First-principles data

amorphous Ga-Zn-O (Ga:Zn = 1:5) containing one interstitial N2 molecule (charge 0, as an N2 molecule, with N bonded to no metal, and N bonded to Zn at 2.37 Å) was studied in r2SCAN (remark: a learned potential made the glass), where its N-N bond length equals 1.098 Å, its highest harmonic wavenumber of the defect's atoms, with the host held equals 2340 cm-1 and its mean Bader charge of that N equals -0.06 e.